DFT results

Q: What does one-shot HSE06 on r2SCAN+rVV10 orbitals and geometries give for an unsupported 5-cation-layer (111) slab cleaved from ferroelectric o-ZrO₂ (Pca21) (polar c axis, 1 O replaced with Cl (2 Cl per O) on each face of a 46 Å² surface cell) (remark: not checked against measurements; it may have no barrier to the lower form; only metastable; the k-mesh can miss a band edge)?
A: The electron affinity from the bulk CBM at the positive polar surface is 2.42 eV and the depth of the bulk conduction band minimum below the vacuum level of the negative polar face is 4.02 eV.

Q: What does GGA-PBEsol give for LaPtSn [P6̄2m, hexagonal] (structure optimized with r2SCAN)?
A: The average Fermi velocity is 3.80 ×10⁵ m/s.

Q: What does HSE give for the (P(Si) + Hᵢ) complex in zircon-type HfSiO₄ (lowest formation energy configuration for each q) (remark: the pair may not be bound; not checked against measurements)?
A: The thermodynamic transition level ε(+2/0) relative to the valence band maximum at a hydrostatic volumetric strain of -1.5% is 4.244 eV, the thermodynamic transition level ε(+2/0) relative to the valence band maximum at a hydrostatic volumetric strain of +1.5% is 4.272 eV, the ε(+2/0) − E_VBM at -2% biaxial (001) strain is 4.185 eV, the ε(+2/0) − E_VBM at +2% biaxial (001) strain is 4.319 eV, the (+2/0) charge transition level above the VBM at -1% strain under uniaxial stress along [100], most favorable defect orientation is 4.252 eV and the (+2/0) charge transition level above the VBM at +1% strain under uniaxial stress along [100], most favorable defect orientation is 4.287 eV.

Q: What does LAK give for TiB [Pnma] (remark: not checked against measurements)?
A: The specific Sharvin conductance, (111) plane is 0.847 ×10¹⁵ S/m² and the average Sharvin conductance per unit area over all plane orientations is 0.711 ×10¹⁵ S/m².